TaMoO$_{4}$, 2D slab / LDA+U / D(E) averaged from about 0.2 eV below to about 0.2 eV above E$_{F}$ 0.293 states/eV per atom
layered hexagonal AlN, +1.2% uniaxial strain parallel to [0001] / GGA-PBE / unit-cell parameter a 3.303 Å / c-axis lattice parameter 4.238 Å / ρ 3.401 g/cc / average nearest-neighbor distance 1.907 Å / shortest bond length from N to its first coordination sphere 1.907 Å / maximum first-shell bond length around nitrogen 2.119 Å; vs measured: unstrained AlN (hexagonal, P63mc): density 3.28 g/cm³
In3ScN4 [Pc] / LDA / effective mass of electrons 0.17 m₀
AgCu$_{2}$Al [R$\bar{3}$m] / PW91 / calculated energy band gap 0.00 eV
Mn$_{3}$Co$_{3}$Al$_{2}$N$_{2}$ [Pmmm], in the Mn$_{3}$Co$_{3}$Ga$_{2}$N$_{2}$ lattice / GGA-PBEsol / average nearest-neighbor distance 1.996 Å / mean bond length between the Al site and its 12 nearest neighbours 2.617 Å
Co$_{3}$Pt$_{2}$Ni$_{3}$ [P$\bar{4}$m2], (001) plane strained biaxially by +2% / GGA-PBEsol / D(E) averaged from about 0.2 eV below to about 0.2 eV above E$_{F}$ 1.239 states/eV per atom / electron spin polarization in an energy window around E$_{F}$ -65.48 % / largest atomic spin magnetic moment 1.799 Bohr magnetons / ΔE vs. the undeformed cell 8.040 meV/atom / direction-averaged in-plane stress σ$_{ip}$ (positive for tension) 5.525 GPa
CuInSe2 [P-4m2], at 1 GPa / GGA-PBEsol / unit-cell parameter a 4.081 Å / c-axis lattice parameter 5.710 Å / ρ 5.872 g/cc / average nearest-neighbor distance 2.440 Å / shortest bond length from In to its first coordination sphere 2.605 Å / maximum first-shell bond length around indium 2.605 Å; vs measured: CuInSe2 (chalcopyrite, I-42d) at ambient pressure: density 5.77 g/cm³
Nb$_{2}$Se$_{5}$ [I4/mmm], at 2 gigapascals / GGA-PBEsol / unit-cell parameter a 6.752 Å / c-axis lattice parameter 11.38 Å / ρ 3.718 g/cc / average nearest-neighbor distance 2.398 Å / shortest interatomic distance involving Nb 2.343 Å
Fe$_{6}$PtCu [P4/mmm] / PET-OMat-S (machine-learned potential) / enthalpy of formation 0.02 eV atom⁻¹
Pb2ZnN2 [I4/mmm] / PET-OMAD-S (machine-learned potential) / atomic volume 18.0 Å³ per atom
ordered Ba$_{0.5}$Ca$_{0.5}$HfO$_{3}$ [I$\bar{4}$2m] / GGA-PBEsol / unit-cell parameter a 5.710 Å / c-axis lattice parameter 8.298 Å / ρ 7.737 g/cc / average nearest-neighbor distance 2.180 Å / shortest bond length from Hf to its first coordination sphere 2.075 Å / maximum first-shell bond length around hafnium 2.080 Å
Cd2SnSe2Te [P3m1], at 1.5 GPa / GGA-PBEsol / atomic volume 24.8 Å³ per atom
ordered AlSe$_{0.75}$S$_{0.25}$, 2D slab / GGA-PBE / electron affinity 3.90 eV
SiAs$_{2}$O$_{7}$ [P6$_{3}$/m] / GGA-PBE / ρ 3.581 g/cc / average nearest-neighbor distance 1.717 Å / unit-cell parameter a 4.927 Å / c-axis lattice parameter 12.79 Å / mean bond length between the As site and its 4 nearest neighbours 1.712 Å
TiVO$_{4}$ [P$\bar{4}$2$_{1}$m] / GGA-PBEsol / unit-cell parameter a 4.558 Å / c-axis lattice parameter 5.764 Å / ρ 4.515 g/cc / average nearest-neighbor distance 1.893 Å / shortest bond length from Ti to its first coordination sphere 1.919 Å / maximum first-shell bond length around titanium 1.985 Å
ordered InP$_{0.2}$As$_{0.8}$ [Cm], (001) plane strained biaxially by -3% / GGA-PBEsol / ΔE vs. the undeformed cell 14.98 meV/atom / direction-averaged in-plane stress σ$_{ip}$ (positive for tension) -2.953 GPa